DFT results

[r2SCAN meta-GGA] (110) zirconium tetrafluoride surface (P2_1/c, No. 14), top layer a half layer of F, then F, a half layer of F and F: position of filled surface states above the valence band edge = 0.57 eV, scalar surface stress ½ Tr f (positive if tensile) = 0.0 N/m